Calculated properties

Formula & Symmetry & Theory & Result \\
\hline
PdMg$_6$ & Cmcm, No. 63 & DFT-r2SCAN & spectral reflectance R(λ) at 450 nm 81 %; spectral reflectance R(λ) at 550 nm 82 %; spectral reflectance R(λ) at 633 nm 82 %; spectral reflectance R(λ) at 650 nm 82 % \\
Fr2AmF8 & I4/mmm & DFT-r2SCAN & avg. Bader vol. (Fr) 40.4 Å^3; avg. Bader vol. (Am) 12.9 Å^3; avg. Bader vol. (F) 15.7 Å^3 \\